First-principles data

Crystal  Symmetry  System  Functional  c-axis lattice thermal conductivity at 300 K (BTE, PBEsol) [W/m·K]
MgCo2O4  Fd-3m  temperature: 300  PBEsol  50.95
Al2WO6  P-31m  temperature: 300, grain: 20  PBEsol  25.43